First-principles data

| formula | symmetry | system | theory | result | lab value |
|---|---|---|---|---|---|
| chalcopyrite zinc silicon arsenide | I-42d | - | AMSET without the carriers' screening of phonons (r2SCAN's bands fitted to HSE06's, with spin-orbit coupling) | AMSET-calculated hole mobility μ_h at 600 K 130 cm2/V·s; maximum p-type power factor at 600 K from AMSET 40.6 μW/(cm K²); p-type Seebeck coefficient S (10¹⁹ cm⁻³, 600 K, AMSET) 358 μV/K; peak p-type ZT at 600 K with an assumed lattice thermal conductivity 0.99; μ_h (AMSET, 600 K, second-best axis) 121 cm2/V·s; polar optical phonon scattering rate of holes in the pure crystal at 600 K 27.2 per ps | - |
| monoclinic YLiO2 | - | - | r2SCAN0 | theoretical minimum direct band gap 6.91 eV; mass per unit volume 4.15 g/cm³; E_hull (compound itself excluded from the hull) 17 meV/atom | YLiO2 (phase not stated): density = 4.12 g/cm³ |
| orthorhombic PtMo5Nb6 | Immm | - | r2SCAN meta-GGA | cell volume per atom 17 Å³ per atom | - |
| monoclinic HfK2Te3 | C2/m | - | r2SCAN meta-GGA | net magnetic moment μ 0.0 μB/atom | - |
| orthorhombic Ca2BiO6As | Cmc2_1 | - | r2SCAN+rVV10 | r2SCAN Boltzmann-transport lattice thermal conductivity κ_l along the best-conducting direction at 300 K 2.87 W m⁻¹ K⁻¹ | - |
| tetragonal Cu2Ti3 | I4/mmm | temperature: 300 | self-consistent phonons (a learned potential corrected by r2SCAN, on DFT's structure as the potential relaxed it when warm) | static ω_min in the supercell (SCPH, r2SCAN-corrected ML potential, T = 300 K) 40 cm⁻¹; SCPH static frequency of the lowest cell-doubling phonon at 300 K with an r2SCAN-corrected MLIP 52 cm⁻¹; lowest static optical phonon frequency at Γ (SCPH, r²SCAN-corrected potential, 300 K) 144 cm⁻¹; degree of anharmonicity at 300 K with zero-point vibrations included (SCPH, ML potential corrected to r2SCAN) 0.23; volume at 300 K from SCPH with an r2SCAN-corrected machine-learned potential 14.88 Å³ per atom; vibrational free energy at 300 K from SCPH with an r2SCAN-corrected potential -14.8 meV/atom | - |
| C49 hafnium disilicide | - | - | the Boltzmann equation for a metal (r2SCAN, scaled by Ziman's formula, with PBEsol's spin-orbit correction) | phonon contribution to the electrical resistivity at 77 K (Ziman formula) 1.93 μΩ-cm | - |
| orthorhombic Tb4O4S3 | Amm2 | - | r2SCANh | formation enthalpy -3.2 eV per atom | - |